N2H4* dissociation to 2 NH2* on Mo(110) pre-covered with 6.2 I atoms/nm², simulation cell of 1.12 nm² in the surface plane by RPBE//rev-vdW-DF2 (remark: any barrier to entering the layer is left out; only an estimate, as no saddle converged) => E_TS relative to the gas-phase reactant 0.78 eV
HCOOH(ads) → COOH(ads) + H(ads) on Me-amd-precovered (3.1 nm⁻²) Ru(0001), 1.59 nm² cell, Me-amd: N,N'-dimethylacetamidinate by optB88-vdW//rev-vdW-DF2 (remark: the same calculation in rev-vdW-DF2 missed its lab check on clean surfaces' barriers; any barrier to entering the layer is left out) => E_TS relative to the gas-phase reactant -0.09 eV
the reaction Rh(CH2CHCHCH2)(Cp)* → Rh(cyclo[CCHCHCHCH])(CH2CHCHCH2)* + H* on Rh(111) precovered with 7.6 CO per nm², 1.57 nm² cell by r²SCAN+rVV10//rev-vdW-DF2 (remark: the same calculation in rev-vdW-DF2 missed its lab check on clean surfaces' barriers; the barrier may be too low, as DFT didn't follow the whole path; the slab's lower magnetic state isn't used) => E_TS relative to the gas-phase reactant -2.32 eV, transition-state energy relative to that on the clean surface, both referenced to the gas phase 0.42 eV
reaction Ir(EtCp)(chd)* → Ir(cyclo[CH2CHCHCHCHCH])(EtCp)* + H* on Ir(211) precovered with 7.7 NH per nm², 1.82 nm² cell, chd: 1,3-cyclohexadiene by r²SCAN+rVV10//rev-vdW-DF2 (remark: the same calculation in rev-vdW-DF2 missed its lab check on clean surfaces' barriers) => E_TS relative to the gas-phase reactant -1.94 eV